Computed values

W2TiSi2C5 in R3m, V_Si[0] (site 2 of 2), 40-atom supercell, elemental reference states
functional: DFT (PBEsol)
formation enthalpy: 4.11 eV

CmCl3 in P63/m, (10-10) surface plane, 19.1 Å thick
functional: r2SCAN meta-GGA
conduction band minimum below the vacuum level: 4.45 eV

Sc6BiO12 in R-3, (11-20) surface plane, 9.4 Å thick
functional: DFT (PBEsol)
workfunction: 5.62 eV

Mg3BN3 (magnesium boron nitride) in P4/mmm, Ca_Mg (5-fold site), sublattice concentration 1/24
functional: r2SCAN meta-GGA
calculated largest energy gap near the Fermi level: 0.744 eV
calculated ε(lowest unoccupied) − ε(highest occupied): 0.744 eV

Pd3In in Pm-3m, Lu_In, sublattice concentration 1/8
functional: HSE06 hybrid DFT
energy of substitution: -1.94 eV

RuRh2Co2Al5 in P2/m
functional: PET-OMat-S (machine-learned potential)
transverse elastic wave velocity in the polycrystal: 3.894 km/s
θ_D from elastic constants: 550.5 K

Sc4SiGeO10 in I-4m2
functional: DFT (PBEsol)
longitudinal wave velocity of the polycrystalline aggregate: 8.786 km/s
transverse elastic wave velocity in the polycrystal: 4.817 km/s
θ_D from elastic constants: 685.0 K

U2Ni3Al in P63/mmc
functional: DFT (PBEsol)
total magnetic moment per atom: 0.34 Bohr magnetons per atom

CrRh2 in P63/mmc, (0001) surface plane, 19.1 Å thick
functional: SCAN+rVV10
electronic DOS in a window of about ±0.2 eV centered on the Fermi energy: 0.712 states/eV per atom

Pd8CuIn2 in C2/m
functional: SevenNet-l3i5 (machine-learned potential)
remark: without LO-TO splitting
highest Γ-point phonon frequency: 183 cm^-1

Pt3Ag2 in I4/mmm, (110) surface, 5.9 Å film
functional: r2SCAN meta-GGA
surface energy per unit area: 1.63 J m-2

Pb2AuI7 in P-1, (100) surface plane, 12.9 Å thick
functional: HSE06 hybrid DFT
surface energy per unit area: 0.04 J m-2

LaBrI2 in P21/m, (001) surface plane, 15.0 Å thick
functional: r2SCAN meta-GGA
conduction band minimum below the vacuum level: 3.98 eV

Na2Li2SrP2 in R-3m, (11-20) surface, 6.6 Å film
functional: HSE06 hybrid DFT
VBM depth below vacuum: 3.83 eV

Ca2Mg3Ga in R-3m, V_Mg[0], 24-atom supercell, elemental reference states
functional: r2SCAN+D4
remark: doubtful: it includes the strain energy of another functional's geometry
formation enthalpy: 0.97 eV

Ba2GaAsP in Pmmn, neutral Ga-on-As antisite, 30-atom cell
functional: DFT (PBEsol)
average outward relaxation of the first-neighbor shell around the defect: -0.135 Å
maximum host-atom displacement: 0.135 Å

PbSn4Se5 in C2/m, (100) surface, 18.3 Å film
functional: DFT (PBEsol)
remark: doubtful: the cells may differ in a second way, such as a distortion that only some of them made, so their differences needn't come from the stated change
conduction band minimum below the vacuum level: 4.40 eV

MnFeCoPd in P4mm
functional: r2SCAN meta-GGA
remark: doubtful: it relaxed to a cell whose proportions differ from the given one's by over 8%
bulk modulus B_0: 150 GPa

InAu2SbBi2 in R3m, (11-20) surface plane, 7.1 Å thick
functional: PET-OMat-S (machine-learned potential)
surface energy per unit area: 0.34 J m-2

Ca2Mg6Y in P6/mmm
functional: r2SCAN meta-GGA
formation energy per atom: -0.05 eV atom⁻¹

TaPt12In3 in P4/mmm
functional: r2SCAN+SOC
electronic DOS in a window of about ±0.4 eV centered on the Fermi energy: 0.471 states/eV per atom

SrPtPdO6 in P312, (11-20) surface, 5.2 Å film
functional: r2SCAN meta-GGA
calculated smallest direct gap: 0.735 eV

FePt8, (100)-oriented slab, film thickness ~8 Å, {110}-oriented with respect to the parent cubic axes
functional: SCAN+rVV10
workfunction: 5.32 eV

Rh2AuIn in P4/mmm, neutral Au vacancy, 32-atom cell
functional: DFT (PBEsol)
electronic DOS in a window of about ±0.4 eV centered on the Fermi energy: 0.885 states/eV per atom

BaNiAuP in P4/nmm
functional: PET-OMat-S (machine-learned potential)
formation energy per atom: -0.71 eV atom⁻¹

BaMgBi2O5 in Immm
functional: HSE06 hybrid DFT
formation energy per atom: -1.79 eV atom⁻¹

Lu2O3 (lutetium oxide) in R-3c
functional: HSE03
calculated band-gap energy: 5.62 eV
experimental value: Lu2O3 (cubic, Ia-3): band gap = 5.8 eV

Cu5Sn in F-43m, Zn substituting for Sn, 1 in 4
functional: vdW-DF3-opt2
remark: doubtful: it includes the strain energy of another functional's geometry
energy of substitution: 0.19 eV

Ag2CdGeSe2Te2 in Fmm2, (110) surface, 9.2 Å film
functional: HISS+SOC
calculated smallest direct gap: 1.668 eV

Y2Cr2CoAl in C2/m
functional: DFT (PBEsol)
formation energy per atom: 0.03 eV atom⁻¹

SrAl2Ge2O8 in P-3, (10-11) surface plane, 11.9 Å thick
functional: vdW-DF3-opt1
calculated smallest direct gap: 2.136 eV

Ge2SSe, neutral Se vacancy in a sheet, 32-atom cell, from the pure elements
functional: r2SCAN meta-GGA
remark: doubtful: it includes the strain energy of another functional's geometry
formation enthalpy: 2.05 eV